Calculated properties

At the r2SCAN meta-GGA level, O_i in a-In-Ga-O (In:Ga = 1:2) (charge -1, with O bonded to Ga at 1.89 Å, Ga at 2.18 Å, In at 2.21 Å, In at 2.22 Å) (remark: a learned potential made the glass; a lower form of another sort isn't counted; the holes would rather be in the valence band) shows a Bader charge on that O atom of -1.16 e.
At the r2SCAN meta-GGA level, O_i in a-In-Ga-O (In:Ga = 2:1) (charge -1, with O bonded to Ga at 1.98 Å, In at 2.37 Å, In at 2.41 Å, In at 2.48 Å) (remark: a learned potential made the glass) shows a Bader charge on that O atom of -1.00 e.
According to r2SCAN meta-GGA, O interstitial in amorphous InGaZnO4 (charge -1, with O bonded to Zn at 1.90 Å, Ga at 1.96 Å, In at 2.63 Å) (remark: a learned potential made the glass) has a Bader charge on that O atom of -0.94 e.